First-principles data

LDA gives KCNS [Pbcm] (+3% uniaxial strain along [100]) (remark: doubtful) a hole mass (harmonic mean over directions) of 1.380 m_e.
HSE06 gives Hf3ZrS6Se2 [C2/m, No. 12] a calculated smallest direct gap of 1.385 eV.
rVV10 predicts that C7H5P [Pc, No. 7] has a mean electron effective mass of 2.14 m_e.
r2SCAN+rVV10 gives Sc2ZrNiCu2Al3 [Amm2] (+2.25% biaxial strain in the (100) plane, other dimensions held) a density of states within about 0.2 eV of the Fermi level of 0.494 states/eV per atom, an energy relative to the unstrained cell of 12.25 meV/atom and a mean in-plane stress, positive in tension of 5.203 GPa.
MACE-MPA-0 (machine-learned potential) gives Sc4Li3Zn [P4/mmm] an elastic constant C44 of 30.74 GPa, a Poisson's ratio (Hill average) of 0.263, a longitudinal speed of sound in a polycrystal of 5.034 km/s, a transverse speed of sound in a polycrystal of 2.857 km/s and an elastic Debye temperature of 345.7 K.
M08-SO gives MgAg2SiTe4 [I-42m] (-1% uniaxial strain along [110]) a calculated band gap of 2.99 eV.
HSE06 gives CaPt2AlSi [P4/nmm, No. 129] a density of states within about 0.2 eV of the Fermi level of 0.420 states/eV per atom.
PBEsol predicts that Zr4Te5S [C2/m] (-1.5% biaxial strain in the (010) plane) (remark: doubtful) has a density of states within about 0.2 eV of the Fermi level of 0.357 states/eV per atom.